Calculated properties

[r²SCAN] monoclinic ZrO2, Ge_Zr-Si_Zr (remark: some electrons of Ge_Zr–Si_Zr(-4) may be the host's own; some electrons of Si_Zr(-2) may be the host's own; a level of Ge_Zr–Si_Zr may be missing): pair binding energy (isolated defects minus complex) for Ge_Zr′′ + Si_Zr′′ → (Ge_Zr–Si_Zr)′′′′ = -0.29 eV
[HSE] rhombohedral perovskite AlLaO3, F_O-Mg_Al (remark: a level of F_O–Mg_Al may be missing): pair binding energy (isolated defects minus complex) for p-type limit, E_F = E_v = 0.08 eV, pair binding energy (isolated defects minus complex) for E_F = E_v + E_g/2 = 0.41 eV, pair binding energy (isolated defects minus complex) for n-type limit, E_F = E_c = 0.41 eV
[r²SCAN] low quartz (SiO2), F_O-N_O: pair binding energy (isolated defects minus complex) for F_O^• + N_O^• → (F_O–N_O)^•• = -0.69 eV
[HSE] monoclinic Ga2O3, Sn_Ga-v_O: pair binding energy (isolated defects minus complex) for n-type limit, E_F = E_c = 0.47 eV, pair binding energy (isolated defects minus complex) for neutral pair from neutral constituents = 0.47 eV
[HSE] h-BN [P63/mmc], C on N's site next to a vacancy of N: pair binding energy (isolated defects minus complex) for p-type limit, E_F = E_v = 0.20 eV, pair binding energy (isolated defects minus complex) for n-type limit, E_F = E_c = -0.51 eV
[HSE] baddeleyite-type HfO2, W_Hf-O_i: pair binding energy (isolated defects minus complex) for W_Hf^•• + O_i^•• → (W_Hf–O_i)^•••• = -0.86 eV
[HSE] α-quartz GeO2, F_O-H_i (remark: the host may rearrange around H_i(-1)): pair binding energy (isolated defects minus complex) for n-type limit, E_F = E_c = -0.27 eV
[r²SCAN] C [Fd-3m], As on C's site next to P on C's site: pair binding energy (isolated defects minus complex) for As_C^• + P_C^× → (As_C–P_C)^• = -1.26 eV
[PBE0] zircon-type ZrSiO4, F_O-F_O (remark: the host may rearrange around F_O–F_O(-1); the host may rearrange around F_O(-1)): pair binding energy (isolated defects minus complex) for F_O′ + F_O^× → (F_O–F_O)′ = 0.71 eV
[HSE] diamond-cubic Ge [#227], Al_Ge-In_Ge: pair binding energy (isolated defects minus complex) for p-type limit, E_F = E_v = -0.19 eV, pair binding energy (isolated defects minus complex) for E_F = E_v + E_g/2 = -0.68 eV, pair binding energy (isolated defects minus complex) for n-type limit, E_F = E_c = -0.71 eV, pair binding energy (isolated defects minus complex) for neutral pair from neutral constituents = -0.19 eV
[r²SCAN] alpha-Al2O3 [#167], Cl_O-Hf_Al (remark: the host may rearrange around Cl_O–Hf_Al(-3); some electrons of Cl_O–Hf_Al(-3) may be the host's own; a lower state of Cl_O–Hf_Al(-3) may be missing; the host may rearrange around Cl_O(-1); some electrons of Hf_Al(-2) may be the host's own): pair binding energy (isolated defects minus complex) for Cl_O′ + Hf_Al′′ → (Cl_O–Hf_Al)′′′ = 1.79 eV